First-principles data

CsSbF4 (No. 5), on the lattice of CsAsF4; SCAN+rVV10 (remark: doubtful); harmonic mean of the directional hole effective masses: 3.841 m_e
Li3NbS2Se2 (No. 35), +1.6% biaxial strain in the (100) plane; DFT-HSE06; computed minimum vertical band gap: 3.750 eV
In4Al2NAs5 (No. 6); MACE-MPA-0 (machine-learned potential); V/N: 24.7 Å3/atom
NiCo2Ge2 (No. 127); MACE-MPA-0 (machine-learned potential); second-order elastic constant C11: 186.6 GPa; second-order elastic constant C12: 225.3 GPa; second-order elastic constant C13: 137.1 GPa; second-order elastic constant C33: 273.9 GPa; second-order elastic constant C44: 64.39 GPa
Ba4Ni (No. 221); DFT-HSE06 (remark: without LO-TO splitting); maximum zone-center phonon frequency (no LO-TO splitting): 91 cm-1
Ti3TaCo4Ga4 (No. 25); DFT-PBEsol; crystallographic density D_x: 8.690 g/cm3; average nearest-neighbour interatomic distance: 2.599 Å; length of lattice vector a: 3.640 Å; length of lattice vector b: 3.729 Å; c-axis length: 11.81 Å; average of the 12 shortest interatomic distances from the Ga site: 2.670 Å
NaSr2Fe2N3 (No. 15), -3% uniaxial strain along [100]; DFT-PBEsol; largest atomic spin magnetic moment: 1.865 μ_B; energy difference ΔE with respect to the unstrained lattice: 2.489 meV per atom; longitudinal stress in uniaxial tension (+) or compression (−): -1.640 GPa
Mn2FeSn (No. 123); MACE-MPA-0 (machine-learned potential); VRH shear modulus G: 56.33 GPa; VRH Young's modulus: 143.3 GPa; second-order elastic constant C11: 145.0 GPa; second-order elastic constant C12: 81.95 GPa; second-order elastic constant C13: 85.40 GPa; second-order elastic constant C33: 146.7 GPa
alpha-WB, +1% biaxial strain in the (110) plane; DFT-r2SCAN; out-of-plane strain ε_⊥ for the (110) orientation: -0.577 %
C18H10Cl2Bi2 (No. 14); DFT (LDA) (remark: doubtful); harmonic mean of the directional hole effective masses: 1.776 m_e
Ga2Si2O7 (No. 12); DFT-PBEsol; harmonic mean of the directional hole effective masses: 1.560 m_e
W2TiTa2C5 (No. 160); DFT-r2SCAN; V/N: 10.7 Å3/atom
BaTiO3 (P63/mmc); DFT-HSE06; computed minimum vertical band gap: 3.273 eV [experiment: BaTiO3 (P4mm): smallest direct gap = 3.05 eV (298 K, optical absorption)]
Ta2RuCo (P4/mmm); SevenNet-l3i5 (machine-learned potential); V/N: 15.1 Å3/atom
CdSc2SnO6 (No. 146), -1% uniaxial strain along [0001]; r2SCANh; computed E_g: 4.10 eV
In2Al2P3Sb (Cm), on the lattice of Ga2Al2P3Sb; DFT-HSE06; average nearest-neighbour interatomic distance: 2.379 Å; average of the 4 shortest interatomic distances from the In site: 2.553 Å
HfWZr2Si4 (No. 25), on the lattice of HfWTi2Si4; DFT-PBEsol; average nearest-neighbour interatomic distance: 2.608 Å; average of the 12 shortest interatomic distances from the Zr site: 2.812 Å
Pd2Pt7AuAg (No. 8), +1% biaxial strain in the (010) plane; DFT-r2SCAN; distance from platinum to the furthest atom in its first coordination sphere: 3.006 Å; out-of-plane strain ε_⊥ for the (010) orientation: -1.581 %
Y2Cr2B3 (C2/m), on the lattice of Y2Cr2C3; DFT-HSE06; computed E_g: 0.00 eV
AuCN (No. 160); vdW-DF-C09; second-order elastic constant C44: -1.43 GPa
HfN (No. 194); DFT-PBEsol (remark: doubtful: the k-mesh, or the interpolation on it, may be too coarse); density of electronic states g(E) within roughly 0.2 eV on either side of the Fermi level: 0.256 states/eV per atom; average v_F: 5.355 10⁵ m/s
pyrite-type PdSe2, +3.6% shear strain between [110] and [001]; PBEsol+D3(BJ)-ATM; energy difference ΔE with respect to the unstrained lattice: 1.215 meV per atom; τ_shear: 0.785 GPa
C18H12N4 (No. 2); non-SCC DFTB+LJ (tight binding) (remark: doubtful); m_e*: 6.83 m_e
Sc2NiInO6 (No. 146); DFT-PBEsol; heat of formation: -2.34 eV per atom
TaAu5 (No. 65); DFT-PBEsol; V/N: 17.1 Å3/atom
Ni8Li (I4/mmm); MACE-MPA-0 (machine-learned potential); B_0: 165 GPa
WGe2 (No. 139), +2.4% biaxial strain in the (001) plane; DFT-r2SCAN; out-of-plane strain ε_⊥ for the (001) orientation: -0.965 %
In2MnZnF6 (No. 225), -2% uniaxial strain along [110]; PBEsol+U; largest atomic spin magnetic moment: 4.233 μ_B; energy difference ΔE with respect to the unstrained lattice: 1.178 meV per atom; longitudinal stress in uniaxial tension (+) or compression (−): -1.237 GPa
CsMg4SbAs2 (P4/mmm), +1% biaxial strain in the (100) plane; DFT-r2SCAN; V/N: 29.4 Å3/atom
Cs4MgCdSn2 (No. 8); DFT-PBEsol; V/N: 44.7 Å3/atom
LaMoO4 (C2/c); DFT-PBEsol; magnetic moment: 0.16 μB/atom
Cd2Be2SSe3 (No. 156); DFT-PBEsol; Debye characteristic temperature from elastic data: 258.1 K